compound; symmetry; case; functional; remark; result
AuAg2Sn; No. 187; -; GGA-PBE; -; E_form 0.08 eV per atom
rock-salt LaSe; Fm-3m; +0.5% biaxial strain in the (001) plane; PET-OMat-S (machine-learned potential); -; lowest zone-centre optic mode frequency (negative when imaginary) 170.4 cm⁻¹
BaMg2P2; P-3m1; -; LDA; -; cell volume per atom 24.1 Å³/atom
PdRuGe; No. 216; -; r²SCAN; without LO-TO splitting; top zone-centre optical mode 251 cm⁻¹